Simulation summary

We ran binary-encounter-Bethe (BEB) theory on Hartree-Fock orbitals with an ωB97M-V threshold on gaseous Mo(EtCp)(CO)2(NO) (name: dicarbonyl(ethylcyclopentadienyl)(nitrosyl)molybdenum) (remark: not checked against measurements; its ionization threshold is unsure; Hartree-Fock's electronic state may differ from DFT's) and found that its total electron impact ionisation cross-section at 50 eV is 25.8 Å², its total electron impact ionisation cross-section at 70 eV is 28.0 Å², its total electron impact ionisation cross-section at 100 eV is 27.8 Å², its total electron impact ionisation cross-section at 200 eV is 22.8 Å², its total electron impact ionisation cross-section at 500 eV is 13.7 Å² and its total electron impact ionisation cross-section at 1000 eV is 8.40 Å².
When gaseous ZrCl2(OEt) (name: dichloro(ethoxo)zirconium) is calculated with binary-encounter-Bethe (BEB) theory on Hartree-Fock orbitals with an ωB97M-V threshold (remark: not checked against measurements; Hartree-Fock's electronic state may differ from DFT's), the total electron impact ionisation cross-section at 50 eV is 15.8 Å², the total electron impact ionisation cross-section at 70 eV is 16.8 Å², the total electron impact ionisation cross-section at 100 eV is 16.4 Å², the total electron impact ionisation cross-section at 200 eV is 13.1 Å², the total electron impact ionisation cross-section at 500 eV is 7.69 Å² and the total electron impact ionisation cross-section at 1000 eV is 4.66 Å².
When gaseous Rh(CO)(N2) (name: carbonyl(dinitrogen)rhodium) is calculated with binary-encounter-Bethe (BEB) theory on Hartree-Fock orbitals with an ωB97M-V threshold (remark: not checked against measurements; Hartree-Fock's electronic state may differ from DFT's), the total electron impact ionisation cross-section at 50 eV is 9.80 Å², the total electron impact ionisation cross-section at 70 eV is 10.7 Å², the total electron impact ionisation cross-section at 100 eV is 10.8 Å², the total electron impact ionisation cross-section at 200 eV is 9.16 Å², the total electron impact ionisation cross-section at 500 eV is 5.69 Å² and the total electron impact ionisation cross-section at 1000 eV is 3.53 Å².
When gaseous Mo(C6H6)2 (name: bis(benzene)molybdenum) is calculated with binary-encounter-Bethe (BEB) theory on Hartree-Fock orbitals with an ωB97M-V threshold (remark: not checked against measurements; Hartree-Fock's electronic state may differ from DFT's), the total electron impact ionisation cross-section at 50 eV is 34.6 Å², the total electron impact ionisation cross-section at 70 eV is 35.7 Å², the total electron impact ionisation cross-section at 100 eV is 34.1 Å², the total electron impact ionisation cross-section at 200 eV is 26.5 Å², the total electron impact ionisation cross-section at 500 eV is 15.3 Å² and the total electron impact ionisation cross-section at 1000 eV is 9.23 Å².
When gaseous SiH (name: silylidyne radical) is calculated with binary-encounter-Bethe (BEB) theory on Hartree-Fock orbitals with an ωB97M-V threshold (remark: not checked against measurements), the total electron impact ionisation cross-section at 50 eV is 4.99 Å², the total electron impact ionisation cross-section at 70 eV is 4.72 Å², the total electron impact ionisation cross-section at 100 eV is 4.19 Å², the total electron impact ionisation cross-section at 200 eV is 2.92 Å², the total electron impact ionisation cross-section at 500 eV is 1.55 Å² and the total electron impact ionisation cross-section at 1000 eV is 0.902 Å².
We ran binary-encounter-Bethe (BEB) theory on Hartree-Fock orbitals with an ωB97M-V threshold on gaseous Al(C5Me5)Me2 (name: dimethyl(pentamethylcyclopentadienyl)aluminium) (remark: not checked against measurements) and found that its total electron impact ionisation cross-section at 50 eV is 30.9 Å², its total electron impact ionisation cross-section at 70 eV is 32.6 Å², its total electron impact ionisation cross-section at 100 eV is 31.5 Å², its total electron impact ionisation cross-section at 200 eV is 24.7 Å², its total electron impact ionisation cross-section at 500 eV is 14.3 Å² and its total electron impact ionisation cross-section at 1000 eV is 8.65 Å².
When gaseous HfI3 (name: hafnium triiodide) is calculated with binary-encounter-Bethe (BEB) theory on Hartree-Fock orbitals with an ωB97M-V threshold (remark: not checked against measurements; Hartree-Fock's electronic state may differ from DFT's), the total electron impact ionisation cross-section at 50 eV is 19.5 Å², the total electron impact ionisation cross-section at 70 eV is 19.1 Å², the total electron impact ionisation cross-section at 100 eV is 17.5 Å², the total electron impact ionisation cross-section at 200 eV is 12.8 Å², the total electron impact ionisation cross-section at 500 eV is 7.04 Å² and the total electron impact ionisation cross-section at 1000 eV is 4.16 Å².
We ran binary-encounter-Bethe (BEB) theory on Hartree-Fock orbitals with an ωB97M-V threshold on gaseous Y(OH) (name: hydroxoyttrium) (remark: not checked against measurements; Hartree-Fock's electronic state may differ from DFT's) and found that its total electron impact ionisation cross-section at 50 eV is 7.88 Å², its total electron impact ionisation cross-section at 70 eV is 7.65 Å², its total electron impact ionisation cross-section at 100 eV is 7.05 Å², its total electron impact ionisation cross-section at 200 eV is 5.33 Å², its total electron impact ionisation cross-section at 500 eV is 3.07 Å² and its total electron impact ionisation cross-section at 1000 eV is 1.85 Å².